Crystal & Space group & Case & Theory & Result \\
\hline
Ca$_4$AuSb$_3$ & P2$_1$/m, #11 & - & DFT-r2SCAN & mass density 4.78 g/cm³; energy relative to the most stable decomposition products 58 meV/atom; E$_{coh}$ 3.48 eV/atom; DOS at E$_F$ 0.21 per eV per atom \\
Ti$_3$CrAl$_2$N$_2$ & P6$_3$/mmc, #194 & - & DFT-r2SCAN & mass density 4.53 g/cm³; energy relative to the most stable decomposition products 115 meV/atom; E$_{coh}$ 5.37 eV/atom; DOS at E$_F$ 0.38 per eV per atom \\
ZrNb2O5 & P-1 & - & DFT-r2SCAN & mass density 5.88 g/cm³; energy relative to the most stable decomposition products 125 meV/atom; E$_{coh}$ 6.99 eV/atom \\
Sr2Sc2O5 & Pnma & - & DFT-r2SCAN & mass density 4.27 g/cm³; energy relative to the most stable decomposition products 32 meV/atom; E$_{coh}$ 6.34 eV/atom \\
WFe & Cmmm, #65 & - & DFT-r2SCAN & mass density 14.36 g/cm³; energy relative to the most stable decomposition products 198 meV/atom; E$_{coh}$ 6.12 eV/atom; DOS at E$_F$ 0.65 per eV per atom \\
LaCuSiTe$_4$ & P2/c, #13 & - & r²SCAN+rVV10 & mass density 5.63 g/cm³; energy relative to the most stable decomposition products 119 meV/atom; E$_{coh}$ 3.96 eV/atom; DOS at E$_F$ 0.44 per eV per atom \\
LuGaO & R-3, #148 & - & DFT-r2SCAN & mass density 9.15 g/cm³; energy relative to the most stable decomposition products 74 meV/atom; E$_{coh}$ 5.63 eV/atom; DOS at E$_F$ 0.12 per eV per atom \\
K$_2$Zn$_3$Po$_4$ & P4$_2$/mcm, #132 & ISPIN = 1 & DFT-r2SCAN & mass density 6.08 g/cm³; E$_{coh}$ 2.24 eV/atom \\
Ga$_3$Si$_5$ & P-3m1, #164 & ISPIN = 1 & DFT-r2SCAN & mass density 3.63 g/cm³; E$_{coh}$ 3.91 eV/atom; DOS at E$_F$ 0.148 per eV per atom \\
Zr$_5$O$_3$ & Cmc2$_1$, #36 & - & DFT-r2SCAN & mass density 6.91 g/cm³; energy relative to the most stable decomposition products 18 meV/atom; E$_{coh}$ 6.82 eV/atom; DOS at E$_F$ 0.30 per eV per atom \\
ordered Bi$_2$Te$_{2.5}$Se$_{0.5}$ & P2/m, #10 & - & rev-vdW-DF2 & mass density 7.60 g/cm³; energy relative to the most stable decomposition products 4 meV/atom \\
Fe$_2$Ti$_8$O$_{19}$ & Amm2, #38 & - & r²SCAN+U & mass density 4.16 g/cm³; energy relative to the most stable decomposition products 67 meV/atom \\